Simulation summary

crystal & symmetry & system & functional & calculated min. direct gap [eV] \\
\hline
AgInAsI & R3m & (11-20) surface plane, film thickness 4.3 Å & LDA & 1.829 \\